crystal, case, method, remark, result
"ZrO2:(Y,F) in the polar Pca2₁ phase, 12.5% cation-site Y and 6.25% anion-site F", "fully relaxed, one Zr28Y4O60F4 special quasirandom structure (SQS), single-domain, x_1 along the long axis and x_3 along P, with P referenced to fluorite", r2SCAN meta-GGA, not checked against measurements, piezoelectric constant e33 -1.20 C/m²; piezoelectric constant e31 -1.50 C/m²; piezoelectric constant e32 -1.47 C/m²; piezoelectric constant e15 -0.23 C/m²; piezoelectric constant e24 0.65 C/m²
HfO2 (Pca2₁) doped with Ce at 6.25% of the cation sublattice, "(111)-oriented film, ε = 0% (biaxial), one Hf30Ce2O64 special quasirandom structure, monodomain, x1 along the long cell axis, x3 along P referenced to fluorite", DFT-LDA, not checked against measurements, piezoelectric constant e33 -1.51 C/m²; piezoelectric constant e31 -1.22 C/m²; piezoelectric constant e32 -1.35 C/m²; piezoelectric constant e15 -0.11 C/m²; piezoelectric constant e24 0.72 C/m²
Be-Sn co-doped wurtzite GaN with 8.33% Be and 8.33% Sn on the cation sites, "0 GPa, Ga40Be4Sn4N48 quasirandom supercell, single configuration, one polar domain", DFT-LDA, not checked against measurements, "piezoelectric constant e33 0.85 C/m²; piezoelectric constant e31 -0.48 C/m²; piezoelectric constant e15 -0.32 C/m²; piezoelectric constant e31,f of a clamped film -0.70 C/m²"
Li-Ta co-doped wurtzite GaN with 8.33% Li and 8.33% Ta on the cation sites, "0 GPa, Ga40Li4Ta4N48 quasirandom supercell, single configuration, one polar domain", r2SCAN+rVV10, not checked against measurements, "piezoelectric constant e33 0.87 C/m²; piezoelectric constant e31 -0.46 C/m²; piezoelectric constant e15 -0.23 C/m²; piezoelectric constant e31,f of a clamped film -0.74 C/m²"
substoichiometric polar Pca2_1 Hf0.5Zr0.5O2 with uncompensated oxygen vacancies occupying 4.69% of the O sublattice, "fully relaxed, one Hf16Zr16O61 special quasirandom structure (SQS), single-domain, x_1 along the long axis and x_3 along P, with P referenced to fluorite", GGA-PBEsol, not checked against measurements, piezoelectric constant e33 -1.93 C/m²; piezoelectric constant e31 -1.25 C/m²; piezoelectric constant e32 -1.47 C/m²; piezoelectric constant e15 -0.19 C/m²; piezoelectric constant e24 0.72 C/m²
Zn-Ti co-doped wurtzite AlN with 8.33% Zn and 8.33% Ti on the cation sites, "(0001) film, +2% biaxial strain, one Al40Zn4Ti4N48 SQS, single-domain", r2SCAN+rVV10, not checked against measurements, "piezoelectric constant e33 2.24 C/m²; piezoelectric constant e31 -0.46 C/m²; piezoelectric constant e15 -0.14 C/m²; piezoelectric constant e31,f of a clamped film -1.39 C/m²"
wurtzite AlN with Sc on 33.3% of the cation sites, "(0001) film at +3% biaxial strain, one quasi-random Al32Sc16N48 cell, single domain", r2SCAN+rVV10, not checked against measurements; functionals disagree widely, piezoelectric constant e33 3.72 C/m²
Zn-Si co-doped wurtzite AlN with 25% Zn and 25% Si on the cation sites, "0 GPa, Al24Zn12Si12N48 quasirandom supercell, single configuration, one polar domain", HSE06 hybrid DFT, not checked against measurements, "piezoelectric constant e33 1.10 C/m²; piezoelectric constant e31 -0.46 C/m²; piezoelectric constant e15 -0.30 C/m²; piezoelectric constant e31,f of a clamped film -0.76 C/m²"
wurtzite Al0.67Sc0.33N with 8.33% B on the cation sublattice, "(0001) film, -1% biaxial strain, one Al28Sc16B4N48 SQS, single-domain", r2SCAN+rVV10, not checked against measurements, "piezoelectric constant e33 1.77 C/m²; piezoelectric constant e31 -0.80 C/m²; piezoelectric constant e15 -0.33 C/m²; piezoelectric constant e31,f of a clamped film -1.86 C/m²"
wurtzite GaN with Ca on 4.17% of the cation sites and Hf on 4.17% of the cation sites, "stress-free, one quasi-random Ga44Ca2Hf2N48 cell, single domain", r2SCAN meta-GGA, not checked against measurements, "piezoelectric constant e33 0.93 C/m²; piezoelectric constant e31 -0.43 C/m²; piezoelectric constant e15 -0.28 C/m²; piezoelectric constant e31,f of a clamped film -0.71 C/m²"
"strontium-doped ZrO2 in the polar Pca2_1 phase, Sr on 3.12% of cation sites with compensating V_O on 1.56% of O sites", "(001)-oriented film, ε = -2% (biaxial), one Zr31SrO63 special quasirandom structure, monodomain, x1 along the long cell axis, x3 along P referenced to fluorite", GGA-PBEsol, not checked against measurements; functionals disagree widely, piezoelectric constant e33 -0.94 C/m²
wurtzite GaN with Mg on 2.08% of the cation sites and O on 2.08% of the anion sites, "0 GPa, Ga47MgN47O quasirandom supercell, single configuration, one polar domain", r2SCAN+rVV10, not checked against measurements, "piezoelectric constant e33 0.81 C/m²; piezoelectric constant e31 -0.45 C/m²; piezoelectric constant e15 -0.32 C/m²; piezoelectric constant e31,f of a clamped film -0.65 C/m²"
wurtzite Al0.67Sc0.33N with Be on 18.8% of the cation sites and compensating vacancies on 6.25% of the N sites, "stress-free, one quasi-random Al23Sc16Be9N45 cell, single domain", r2SCAN meta-GGA, not checked against measurements, "piezoelectric constant e33 2.66 C/m²; piezoelectric constant e31 -0.60 C/m²; piezoelectric constant e15 -0.08 C/m²; piezoelectric constant e31,f of a clamped film -2.38 C/m²"
wurtzite AlN with 8.33% In on the cation sublattice, "(0001) film, 0% biaxial strain, one Al44In4N48 SQS, single-domain", r2SCAN+rVV10, not checked against measurements, "piezoelectric constant e33 1.44 C/m²; piezoelectric constant e31 -0.60 C/m²; piezoelectric constant e15 -0.34 C/m²; piezoelectric constant e31,f of a clamped film -1.01 C/m²"
wurtzite Al0.67Sc0.33N with Hf on 12.5% of the cation sites and compensating vacancies on 4.17% of the cation sites, "stress-free, one quasi-random Al24Sc16Hf6N48 cell, single domain", GGA-PBEsol, not checked against measurements; functionals disagree widely, piezoelectric constant e33 4.01 C/m²
"lanthanum-doped Hf0.5Zr0.5O2 in the polar Pca2_1 phase, La on 12.5% of cation sites with compensating V_O on 3.12% of O sites", "(001)-oriented film, ε = 0% (biaxial), one Hf14Zr14La4O62 special quasirandom structure, monodomain, x1 along the long cell axis, x3 along P referenced to fluorite", r2SCAN+rVV10, not checked against measurements, piezoelectric constant e33 -0.55 C/m²; piezoelectric constant e31 -0.76 C/m²; piezoelectric constant e32 -1.55 C/m²; piezoelectric constant e15 0.05 C/m²; piezoelectric constant e24 0.56 C/m²
wurtzite GaN with 4.17% B on the cation sublattice, "(0001) film, +1% biaxial strain, one Ga46B2N48 SQS, single-domain", r2SCAN meta-GGA, not checked against measurements, "piezoelectric constant e33 0.80 C/m²; piezoelectric constant e31 -0.29 C/m²; piezoelectric constant e15 -0.19 C/m²; piezoelectric constant e31,f of a clamped film -0.48 C/m²"
ZrO2 (Pca2₁) doped with Ce at 6.25% of the cation sublattice, "(111)-oriented film, ε = -3% (biaxial), one Zr30Ce2O64 special quasirandom structure, monodomain, x1 along the long cell axis, x3 along P referenced to fluorite", r2SCAN+rVV10, not checked against measurements, piezoelectric constant e33 -2.95 C/m²; piezoelectric constant e31 -1.19 C/m²; piezoelectric constant e32 -2.39 C/m²; piezoelectric constant e15 -0.08 C/m²; piezoelectric constant e24 0.85 C/m²
"aluminum-doped ZrO2 in the polar Pca2_1 phase, Al on 6.25% of cation sites with compensating V_O on 1.56% of O sites", "(111)-oriented film, ε = -1% (biaxial), one Zr30Al2O63 special quasirandom structure, monodomain, x1 along the long cell axis, x3 along P referenced to fluorite", r2SCAN meta-GGA, not checked against measurements; the polar phase is strongly distorted; functionals disagree widely, piezoelectric constant e33 -1.84 C/m²
Ca-Hf co-doped wurtzite AlN with 8.33% Ca and 8.33% Hf on the cation sites, "(0001) film, -1% biaxial strain, one Al40Ca4Hf4N48 SQS, single-domain", GGA-PBEsol, not checked against measurements, "piezoelectric constant e33 1.57 C/m²; piezoelectric constant e31 -0.71 C/m²; piezoelectric constant e15 -0.44 C/m²; piezoelectric constant e31,f of a clamped film -1.36 C/m²"
ZrO2 in the polar orthorhombic Pca2_1 phase, "(011)-oriented film, ε = +1% (biaxial), monodomain, x1 along the long cell axis, x3 along P referenced to fluorite", DFT-LDA, not checked against measurements, piezoelectric constant e33 -1.77 C/m²; piezoelectric constant e31 -1.55 C/m²; piezoelectric constant e32 -1.84 C/m²; piezoelectric constant e15 -0.28 C/m²; piezoelectric constant e24 0.73 C/m²
wurtzite GaN with 16.7% La on the cation sublattice, "(0001) film, +3% biaxial strain, one Ga40La8N48 SQS, single-domain", r2SCAN meta-GGA, not checked against measurements, "piezoelectric constant e33 1.21 C/m²; piezoelectric constant e31 -0.24 C/m²; piezoelectric constant e15 -0.24 C/m²; piezoelectric constant e31,f of a clamped film -0.65 C/m²"
ZrO2 (Pca2₁) doped with Ti at 3.12% of the cation sublattice, "fully relaxed, one Zr31TiO64 special quasirandom structure (SQS), single-domain, x_1 along the long axis and x_3 along P, with P referenced to fluorite", r2SCAN meta-GGA, not checked against measurements, piezoelectric constant e33 -1.77 C/m²; piezoelectric constant e31 -2.60 C/m²; piezoelectric constant e32 -2.27 C/m²; piezoelectric constant e15 -0.44 C/m²; piezoelectric constant e24 0.68 C/m²
polar Pca2₁ phase of ZrO2 doped with N on 3.12% of anion sites and compensated by vacancies on 1.56% of O sites, "Zr32O61N2 supercell, +2% biaxial strain in the (111) film plane, monodomain, long axis in direction 1 and fluorite-referenced polarization in direction 3", DFT-LDA, not checked against measurements, piezoelectric constant e33 -1.23 C/m²; piezoelectric constant e31 -1.25 C/m²; piezoelectric constant e32 -1.53 C/m²; piezoelectric constant e15 -0.16 C/m²; piezoelectric constant e24 0.84 C/m²